Simulation summary

monoclinic ordered Al<sub>0.5</sub>Ga<sub>1.5</sub>SSe<sub>2</sub> [Cm, #8] / PBEsol+D3(BJ) / electron effective mass: 0.24 m_0
Ga5AlP4Sb2 [Pmm2] / MS1 (remark: doubtful) / electron effective mass: 0.15 m_0
tetragonal ordered GaP<sub>0.25</sub>As<sub>0.5</sub>Sb<sub>0.25</sub> [P-4m2, #115] / DFT (r2SCAN) / electron effective mass: 0.06 m_0
trigonal K<sub>2</sub>TeO<sub>3</sub> [P321, #150] / DFT (r2SCAN) / electron effective mass: 1.14 m_0
Rb2NaTcO4 [I-4] / r2SCAN+D3(BJ) / electron effective mass: 1.64 m_0
Cs2Ag2ZrS3Se [P1] / DFT (r2SCAN) (remark: doubtful) / electron effective mass: 0.61 m_0
orthorhombic K<sub>2</sub>Na<sub>2</sub>TiTe<sub>4</sub> [C222, #21] / TM (remark: doubtful) / electron effective mass: 3.06 m_0
tetragonal Rb<sub>2</sub>CaF<sub>4</sub> [I4/mmm, #139] / DFT (r2SCAN) / electron effective mass: 0.53 m_0
tetragonal RbHCl<sub>2</sub> [I4/mcm, #140] / DFT-PBEsol / electron effective mass: 0.41 m_0
LiSr2AuO4 [P4/mmm] / DFT-PBEsol / electron effective mass: 1.06 m_0
CaInGeH [P3m1] / LAK / electron effective mass: 0.33 m_0
KLiTlTaSe4 [I222] / DFT (r2SCAN) (remark: doubtful) / electron effective mass: 0.92 m_0
Sb8Te11S [Pm] / rVV10 / electron effective mass: 0.22 m_0
trigonal MgLaAgP<sub>2</sub> [P3m1, #156] / DFT (LDA) / electron effective mass: 0.47 m_0
Ca2HfSnO6 [C2/m] / AM05 / electron effective mass: 0.50 m_0
rhombohedral Ga<sub>2</sub>Al<sub>5</sub>P<sub>4</sub>Sb<sub>3</sub> [R3m, #160] / hybrid DFT (HSE06) / electron effective mass: 0.16 m_0
monoclinic ordered WTe<sub>1.25</sub>Se<sub>0.75</sub> [Cm, #8] / EV93 (remark: doubtful) / electron effective mass: 0.51 m_0
monoclinic Sc<sub>3</sub>BiSe<sub>4</sub>Cl<sub>4</sub> [Cm, #8] / rVV10 / electron effective mass: 0.94 m_0
Ag3ScIn2Te6 [C2] / DFT (LDA) / electron effective mass: 0.18 m_0
orthorhombic Al<sub>3</sub>AsSb<sub>2</sub> [Imm2, #44] / mBJ / electron effective mass: 0.31 m_0
triclinic ordered RbSbS<sub>0.5</sub>Se<sub>1.5</sub> [P1, #1] / DFT (LDA) / electron effective mass: 0.37 m_0
tetragonal ordered Cd<sub>0.8</sub>Zn<sub>0.2</sub>Te [I-4m2, #119] / rev-vdW-DF2 / electron effective mass: 0.05 m_0
orthorhombic YNaSTe [Cmmm, #65] / r2SCAN+D3(BJ) / electron effective mass: 0.37 m_0
Rb3YI6 [R-3] / DFT (LDA) (remark: doubtful) / electron effective mass: 1.19 m_0